First-principles data

r2SCAN+rVV10 predicts that the reaction C-H* + RuO4 → C-(RuO4·H)* on methylated amorphous SiO₂ with 2.8 Si-CH₃/nm² and 1.4 OH/nm² (model of SiOCH) (supercell area of 1.45 nm²) (remark: this method missed its lab check on barriers; a lower, reacted state exists; one patch of a glass that a learned potential made; the slab may have a lower form) has an activation barrier (from the adsorbed state) of 1.39 eV.

rev-vdW-DF2//r2SCAN+rVV10 predicts that the reaction Si-H* + HfCp2Me2 → Si-Hf(C5H5)2Me* + CH4 (HfCp2Me2 = bis(cyclopentadienyl)dimethylhafnium) on H-capped silicon (100)-(2×1) surface, one H on each atom of the dimers (supercell area of 1.18 nm²) (remark: r2SCAN+rVV10 missed its lab check on barriers) has an activation barrier (from the adsorbed state) of 0.87 eV and a transition-state energy (relative to the separated reactants) of 0.36 eV.